DFT results

Task: estimate the HISS result for TaCo (Immm, orthorhombic).
Answer: calculated bandgap energy 0.00 eV

Q: What does MS1 give for Ti$_2$C (P$\bar{3}$m1, trigonal) (remark: doubtful: it includes the strain energy of another functional's geometry)?
A: The heat of formation is -0.64 eV atom⁻¹.

Task: estimate the HSE06 hybrid DFT result for TlAu2BiCl6 (R-3) (remark: doubtful: it relaxed to a cell whose proportions differ from the given one's by over 8%).
Answer: calculated smallest valence-to-conduction band gap at the same k-point 3.526 eV

Task: estimate the EAM (force field) result for Fe$_3$Co$_4$Pd (Pm, monoclinic) (+0.75% biaxial strain in the (001) plane).
Answer: volume 11.7 A^3/atom

Task: estimate the GGA-PBEsol result for Cd4Zn2S3Te3 (Cm) (+1% biaxial strain in the (001) plane).
Answer: E$_{strained}$ − E$_{unstrained}$ 1.461 meV per atom and average in-plane stress (tensile positive) 0.955 GPa

Q: What does SevenNet-l3i5 (machine-learned potential) give for Nb$_2$Ti$_3$Cu$_4$ (P$\bar{3}$m1, trigonal) (on the lattice of Nb2Ti3Mo4)?
A: The G$_H$ is 21.08 GPa, the aggregate Young's modulus Y (VRH) is 58.47 GPa, the elastic tensor component C$_{11}$ is 131.9 GPa, the elastic tensor component C$_{12}$ is 65.28 GPa, the elastic tensor component C$_{13}$ is 54.37 GPa and the elastic tensor component C$_{33}$ is 164.8 GPa.

Q: What does GGA-PBEsol give for LaScO$_3$ (P3m1, trigonal)?
A: The m$_e$* is 1.01 mₑ.

Q: What does HSE06 hybrid DFT give for TiNi$_5$Cu$_2$ (I4/mmm, tetragonal) (+0.8% biaxial strain in the (001) plane)?
A: The DOS within ~0.2 eV of E$_F$ is 0.210 states/eV per atom, the E$_{strained}$ − E$_{unstrained}$ is 0.615 meV per atom and the average in-plane stress (tensile positive) is 1.133 GPa.